Simulation summary

When the band of the Si-O stretch of OH bonded to Si (mixed with the motion of the slab's own bonds; bend of OH bonded to Si; the higher in wavenumber of 2 such; 7 modes per cell) at the reacting site before the step Zr-O-H* + HfCl4 → Zr-O-HfCl3* + HCl (earlier: ZrCl4 binds at O-H and loses Cl as HCl, then H2O replaces the grafted group's Cl with OH, releasing HCl (three times)) on α-cristobalite SiO2(101) with a single-silanol density of 4.9 nm⁻² (computational cell 1.6 nm² in area) is calculated with DFT-PBEsol, the average length of the bonds undergoing the stretching vibration is 1.628 Å.